Computed values

Within PBEsol, Na5H4F (C2/m, No. 12) is found to have a polycrystalline transverse sound velocity of 3.580 km/s and a Debye temperature from elastic constants of 494.4 K. Within vdW-DF-C09, Li2TlCl3 (Immm) is found to have a polycrystalline transverse sound velocity of 1.892 km/s and a Debye temperature from elastic constants of 223.4 K. Sn2Si5C (Pm, No. 6) was studied in PET-OMat-S (machine-learned potential), where its polycrystalline transverse sound velocity equals 3.268 km/s and its Debye temperature from elastic constants equals 393.5 K. Si5CGe4 (Cm) was studied in PBEsol, where its polycrystalline transverse sound velocity equals 3.994 km/s and its Debye temperature from elastic constants equals 495.7 K.